Computed values

Calculations on Mo(110) with 1/4 ML of substitutional Pd in the topmost layer with r²SCAN+rVV10 (remark: the added element's arrangement is assumed) yield a d-band center of surface-layer Mo relative to the Fermi level of -0.23 eV and a d-band center of surface-layer Pd relative to the Fermi level of -2.75 eV.